Crystal; Symmetry; Case; Theory; Result; lab value
Ga3AlN4; Pm; (011) surface; r2SCAN meta-GGA; surface energy 2.01 J/m2; -
Mg2CdZnS4; I-42m; -; HSE06 hybrid DFT; "calculated smallest direct gap 3.44 eV; mass per unit volume 3.25 g/cm³; signed distance to the hull of all other phases (positive above) 16 meV per atom"; -
Ag2Ga2Te3S; C2; temperature: 600, bands: hse06, carriers: holes, doping: 19; r2SCAN's bands fitted to HSE06's (with spin-orbit coupling); Eg used (HSE06+SOC) 1.32 eV; -
ScSbS3; P21/m; -; r2SCAN+D4; K0 34 GPa; -
SrCu2O2; I41/amd; -; Boltzmann equation in r2SCAN; "fractional contribution of intermode tunnelling to κph at T = 300 K from the phonon Boltzmann equation in r2SCAN 13.45 %; κph anisotropy ratio (max/min, 300 K, r2SCAN-BTE) 1.09; lattice thermal conductivity along the least conductive direction at 300 K (r2SCAN) 2.43 W/(m K); ⟨Γ/ω⟩ (phonon BTE, r2SCAN, 300 K) 5.60 %; lattice thermal conductivity (κxx + κyy + κzz)/3 at 300 K (r2SCAN, BTE) 2.50 W/(m K)"; -
RbCuBr2; C2/c; -; r2SCAN+rVV10; cell volume per atom 29.7 Å³ per atom; -
CuAlTe2; I-42d; temperature: 300; r2SCAN meta-GGA; "lattice contribution to the thermal conductivity at 300 K, maximized over direction (Boltzmann equation, r2SCAN functional) 9.91 W/(m K); isotropic average of the lattice thermal conductivity tensor at 300 K without isotopic disorder (phonon Boltzmann equation, r2SCAN meta-GGA) 10.08 W/(m K); relative weight of four-phonon processes in the scattering of heat-conducting phonons at 300 K (r2SCAN Boltzmann transport) 15.6 %; phonon mean free path at 50% cumulative lattice thermal conductivity at 300 K (BTE, r2SCAN) 148.3 nm; phononic thermal conductivity κph parallel to the crystallographic a axis at 300 K from the BTE at the r2SCAN level 9.91 W/(m K); lattice thermal conductivity along the b axis at 300 K (BTE, r2SCAN) 9.91 W/(m K)"; thermal conductivity = 0.032 W/(cm K) (chalcopyrite)
Sr4Al6O13; I-43m; -; HSE06 hybrid DFT; calculated band gap Eg 4.92 eV; -
monoclinic Ba2TiO4; -; -; r2SCAN meta-GGA; high-frequency dielectric constant ε∞ (r2SCAN) 3.68; -
Ca2TaMoO6; P21/m; -; r2SCAN+U; "Λ50 (r2SCAN+U phonon BTE, 300 K) 28.5 nm; four-phonon scattering fraction for heat-carrying modes at 300 K from the Boltzmann transport equation with r2SCAN+U 8.3 %"; -
ZnIn2Se4; P-3m1; temperature: 300; Boltzmann equation in the hybrid HSE06+D3; "direction-averaged lattice thermal conductivity κ_lat at 300 K from the HSE06 phonon BTE 3.64 W/(m K); lattice thermal conductivity along the least conductive direction at 300 K (BTE, HSE06) 0.96 W/(m K); ratio of maximum to minimum directional lattice thermal conductivity at 300 K from the Boltzmann transport equation with HSE06 5.18; HSE06-BTE average phonon linewidth normalized by frequency at 300 K 3.11 %; coherence (tunnelling) conductivity normalised to total κL at 300 K (HSE06 + BTE) 3.41 %"; -
MgHgCd2Se4; I-42m; -; r2SCAN with spin-orbit coupling; "r²SCAN valence-band split-off gap Δso 0.322 eV; r²SCAN spin-splitting energy ΔE at the VBM 0.000 meV; r²SCAN linear spin-splitting constant α_VBM 0.08 eV Å; relative weight of the Rashba component in the r2SCAN valence-band-edge spin texture 0.00 %; fraction of the valence-band-edge spin texture along a single axis (r2SCAN) 50 %"; -
InSiS3; R-3; temperature: 300; r2SCAN+rVV10; c-axis lattice thermal conductivity at 300 K from the Boltzmann transport equation with r2SCAN 2.24 W/(m K); -
Ba2NiUO6; Fm-3m; -; r2SCAN+U; "modulus of rigidity 59 GPa; elastic modulus (E) 153 GPa"; -
Ca2Bi2O2Se3; C2/m; -; rev-vdW-DF2; E_form -1.58 eV/atom; -
scheelite-type HfSiO4; I41/a; -; r2SCAN meta-GGA; magnetization M 0.00 μB/atom; -